First-principles data

Q: What does PBEsol0 give for BaS4SrZr [P21/m, monoclinic] (on the lattice of BaSrTiS4)?
A: The calculated band gap is 3.85 eV.

Q: What does DFT-LDA give for HfIr [P4/mmm, tetragonal]?
A: The calculated band gap is 0.00 eV.

Task: estimate the r²SCAN+D3(BJ) result for HfS2Br2 [C2/m] (+3% biaxial strain in the (001) plane).
Answer: calculated band gap 1.89 eV

Q: What does HSE06 hybrid DFT give for Te3W [Cmcm, orthorhombic] (+3.6% shear strain between [001] and [100])?
A: The calculated band gap is 0.00 eV.

Q: What does HSE06 hybrid DFT give for TiMo2TaSi4 [Pmm2] (+2.4% biaxial strain in the (100) plane)?
A: The calculated band gap is 0.00 eV.

Task: estimate the MS0 result for SnCdSSe [Pmmn].
Answer: calculated band gap 0.00 eV

Q: What does HLE16 give for Ti2SnHfS8 [P3m1]?
A: The calculated band gap is 0.47 eV.

Task: estimate the DFT (PBEsol) result for TaRh3Co3Al [Amm2].
Answer: calculated band gap 0.00 eV

Q: What does DD-r²SCANH give for O8PbSe2Tl2 [R-3m, rhombohedral]?
A: The calculated band gap is 6.25 eV.

Q: What does AM05+U give for WNbO4 [I41md]?
A: The calculated band gap is 0.00 eV.

Q: What does PBEsol+DMFT give for Li14Mn2O9 [P-3, trigonal] (+3% biaxial strain in the (0001) plane, other dimensions held)?
A: The calculated band gap is 4.39 eV.

Task: estimate the DFT (PBEsol) result for AuNiS2 [P2/c].
Answer: calculated band gap 0.00 eV

Task: estimate the AM05 result for Cd3SeSn2Te4 [Cm, monoclinic].
Answer: calculated band gap 0.86 eV

Q: What does r2SCAN meta-GGA give for SrPdAl3 [I4mm]?
A: The calculated band gap is 0.00 eV.

Q: What does r2SCAN meta-GGA give for AlFeO3 [R-3c, rhombohedral]?
A: The calculated band gap is 0.78 eV.

Task: estimate the DFT (PBEsol) result for ordered Sr0.5Ca0.5Ni4Sn2 [I422, tetragonal] (+0.8% biaxial strain in the (110) plane).
Answer: calculated band gap 0.00 eV